Computed values

Au2GePSb (Amm2) was studied in SevenNet-0 (machine-learned potential) (remark: doubtful: it relaxed to a cell whose proportions differ from the given one's by over 8%), where its lowest q = 0 optical phonon frequency ν_opt (minus sign if imaginary) equals -28.28 cm-1.

Within PBE+D3(BJ), In8Se5S3 (P3m1) is found to have a conduction-band effective mass of 0.09 m₀.

LiHS (Pmc21) (-2% uniaxial strain along [010]) was studied in DFT-PBEsol, where its lowest q = 0 optical phonon frequency ν_opt (minus sign if imaginary) equals 35.09 cm-1, its one-third of the trace of the high-frequency dielectric tensor equals 3.321 and its polarization-averaged long-wavelength refractive index equals 1.823.

Within DFT-r2SCAN, GaAlPSb (Pmm2) is found to have an orientationally averaged effective hole mass (harmonic average) of 0.178 m₀.

A sheet of In5GaSe6 (+3% biaxial strain in its plane) was studied in DFT-PBEsol, where its mean nearest-neighbor separation equals 2.617 angstrom, its vertical height h between the lowest and highest atoms equals 5.285 angstrom, its min. Ga–1NN distance equals 2.496 angstrom and its longest Ga–neighbour distance in the first coordination sphere equals 2.620 angstrom.

Within DFT-HSE06, AlB3N4 (Pmm2) (at 2 GPa) is found to have a theoretical band gap Eg of 3.8 eV.

Within DFT-PBEsol, RuCoNi2Al5 (Pmm2) (at 8 GPa) is found to have a density of states N(E) averaged over approximately EF ± 0.2 eV of 0.813 states/eV per atom and a spin polarisation near the Fermi level of -13.55 %.

Ca2AuN (Fm-3m) was studied in DFT-PBE, where its lowest q = 0 optical phonon frequency ν_opt (minus sign if imaginary) equals -157.4 cm-1.

Cd6S5Se (P3m1) was studied in optB88-vdW, where its atomic volume equals 27 Å³ per atom.

Within DFT-PBE, LuAl2BO6 (R32) is found to have a conduction-band effective mass of 0.44 m₀.

Within rev-vdW-DF2, PbZnO2 (P4mm) (+2.4% uniaxial strain along [110]) (remark: doubtful) is found to have an orientationally averaged effective hole mass (harmonic average) of 0.856 m₀.

NbW2Si6 (C222) (+1% uniaxial strain along [100]) was studied in DFT-PBEsol, where its lattice parameter a equals 4.717 angstrom, its lattice parameter b equals 8.025 angstrom, its c-axis lattice parameter equals 6.521 angstrom, its mass density equals 8.464 g/cc, its mean nearest-neighbor separation equals 2.541 angstrom and its min. Si–1NN distance equals 2.527 angstrom.

Within SevenNet-l3i5 (machine-learned potential), EuNi2As2 (I4/mmm) is found to have an atomic volume of 17 Å³ per atom.

Within DFT-PBE, 14H-SiC (P3m1) (+1.5% biaxial strain in the (10-10) plane) is found to have a conduction-band effective mass of 0.47 m₀. Experiment gives unstrained SiC (phase not stated) an electron mass of 0.6 m_e (mean value).

BePbSTe (R3m) (-1.2% uniaxial strain along [11-20]) was studied in vdW-DF-cx, where its average vF equals 11.28 10⁵ m/s.

Ag3In3Au2 (Pmm2) (at 4 GPa) was studied in LAK, where its atomic volume equals 20 Å³ per atom.

Within DFT-HSE06, GdAuSn (F-43m) is found to have a magnetic moment of 2.3 μB/atom.

Within DFT (LDA), CdHgV2O7 (C2) is found to have a formation enthalpy of -2.0 eV atom⁻¹.

Within LAK, Ba2NbPbO6 (P4/mmm) is found to have a density of states N(E) averaged over approximately EF ± 0.2 eV of 0.083 states/eV per atom.

Within optB86b-vdW, calcite-type VBO3 (spins alternating (0001) planes) is found to have a maximum local spin moment of 1.775 Bohr magnetons.

Within DFT-PBE, MgOsO3 (R-3) is found to have a formation enthalpy of -1.5 eV atom⁻¹.

MgSnN2 (P3m1) (on the lattice of MgGeN2) was studied in DFT-PBE (remark: without LO-TO splitting), where its highest phonon wavenumber at q = 0 (without LO–TO splitting) equals 743 cm-1.

Within PET-OMat-S (machine-learned potential), Ge3C5 (P-43m) (remark: without LO-TO splitting) is found to have a highest phonon wavenumber at q = 0 (without LO–TO splitting) of 839 cm-1.

Within DFT-PBEsol, CaMgFeH6 (F-43m) is found to have a formation enthalpy of -0.5 eV atom⁻¹.

Sc3InN4 (C2/m) (C2/m order with 46% unlike pairs) was studied in DFT-PBE, where its formation enthalpy equals -1.3 eV atom⁻¹.

Within GFN1-xTB (tight binding), anatase TiO2 (+1.6% biaxial strain in the (100) plane) (remark: doubtful) is found to have an orientationally averaged effective hole mass (harmonic average) of 1.138 m₀. In experiments on unstrained TiO2 (anatase, I41/amd), the hole mass is 0.8 m_e.

CuZn2O3 (P3m1) was studied in DFT-r2SCAN, where its density of states N(E) averaged over approximately EF ± 0.4 eV equals 0.438 states/eV per atom.

Within DFT-PBEsol, B8 BaO (-0.8% uniaxial strain along [1-100]) (remark: doubtful) is found to have a conduction-band effective mass of 0.53 m₀. When unstrained BaO (phase not stated) is measured, the electron mass is 0.86 m_e (500 to 700 K, polaron, Hall mobility).

MnPtTe2 (P-3m1) (+1.5% uniaxial strain along [11-20], other dimensions held) was studied in DFT-PBE, where its theoretical band gap Eg equals 0.0 eV.

A sheet of CuGaAsCl was studied in DFT-r2SCAN (remark: doubtful), where its vacuum work function equals 4.3 eV.

Within DFT (LDA), Ti3TaCo12 (R-3m) is found to have a formation enthalpy of -0.4 eV atom⁻¹.

Cd6S3SeTe2 (P3m1) (+2% biaxial strain in the (11-20) plane) was studied in DFT-PBEsol, where its theoretical band gap Eg equals 0.0 eV.